Simulation summary

Li₂BaSiS₄ in I4̄2m by hybrid DFT (HSE06) -> theoretical energy band gap 3.71 eV
V₂₀RuSi₄C₇ in Cmm2, (001) facet by DFT (r2SCAN) -> surface energy 2.53 J/m^2
Ba5Sb2O2 in C2/m by DFT (r2SCAN) -> magnetization M 0.00 μB/atom
LuY₇Cr₈Te₈O₄₈ in P1̄ by r²SCAN+U -> elastic shear modulus 81 GPa, E-modulus 208 GPa
Sc16Ge7SbSe32 in P-43m by HSEsol -> atomic volume 25.2 A^3/atom
PbZrO₃ in Pbam by hybrid DFT (HSE06) -> minimum direct CB1–CB2 splitting near the CBM (HSE06, up to 5 eV) 0.00 eV
AgCuZrTe₃ in C2/m by DFT (r2SCAN) -> atomic volume 26.9 A^3/atom
TiTa2W2Cu2 in I4/mmm by DFT (r2SCAN) -> atomic volume 15.5 A^3/atom
alpha-SrSiO₃, interstitial Ag atom by DFT (r2SCAN) -> binding energy (BE) of one additional Ag atom -3.11 eV, ΔV_rel(Ag_i) 11.5 Å3, net cell magnetic moment change ΔM for one added Ag atom 1 μ_B
LaAlGe in I4₁md by DFT (r2SCAN) -> RMS Fermi velocity vF,rms 4.14 10⁵ m/s, plasma frequency along the a axis 1.47 eV, Drude plasma frequency for E ∥ b 1.47 eV, plasma frequency for light polarized along c 1.18 eV
Ca₂ZnN₂ in I4/mmm by r²SCAN+rVV10 -> elastic shear modulus 50 GPa, E-modulus 126 GPa
TiTaSe in P4/nmm, (001) facet by r²SCAN+rVV10 -> WF 4.33 eV